crystal; symmetry; theory; result
hexagonal B₄CrTi; #191; DFT (r2SCAN); "average QTAIM charge of Ti 1.54 e; average QTAIM charge of Cr 1.12 e; average QTAIM charge of B -0.67 e"
tetragonal GaSc₂Zn₂; #127; DFT (r2SCAN); "average QTAIM charge of Sc 1.48 e; average QTAIM charge of Zn -1.07 e; average QTAIM charge of Ga -0.82 e"
orthorhombic BiClO₃Se; #19; DFT (r2SCAN); "average QTAIM charge of Bi 2.00 e; average QTAIM charge of Se 2.09 e; average QTAIM charge of Cl -0.64 e; average QTAIM charge of O -1.15 e"
orthorhombic Nd₂O₆Te; #19; DFT (r2SCAN); "average QTAIM charge of Nd 2.28 e; average QTAIM charge of Te 3.42 e; average QTAIM charge of O -1.33 e"
Sr2GeSi; Amm2; DFT (r2SCAN); "average QTAIM charge of Sr 1.30 e; average QTAIM charge of Ge -1.36 e; average QTAIM charge of Si -1.24 e"
cubic potassium hexaboride; #221; DFT (r2SCAN); "average QTAIM charge of K 0.79 e; average QTAIM charge of B -0.13 e"
stibiocolumbite (NbO₄Sb); -; DFT (r2SCAN); "average QTAIM charge of Nb 2.88 e; average QTAIM charge of Sb 2.04 e; average QTAIM charge of O -1.23 e"
orthorhombic GeLa₃Pd₃; #44; DFT (r2SCAN); "average QTAIM charge of La 1.45 e; average QTAIM charge of Pd -1.17 e; average QTAIM charge of Ge -0.82 e"